Formula, Case, Theory, Remark, "Core-level Ru 3d5/2 binding energy (from the Fermi level, calibrated to one measured line) [eV]", Core-level Ru 3d5/2 binding-energy shift (relative to the substrate's own line) [eV]
0.25 ML O(hcp)/Ru(0001)-(2×2), "surface Ru atom (bonded to 9 Ru, and to Br and Ti of the adsorbate; 1.2 Å below the adsorbate-free surface's top heavy atom; one of 2 alike) beside reacted TiBr4 (split into Br3Ti (on O and Ru) and Br (on Ru)), areal coverage of 0.99 per square nanometer", PBEsol ΔSCF on r2SCAN+rVV10 geometries, "its lab check passed, but had no case like this; other products may be lower", 279.74, -0.25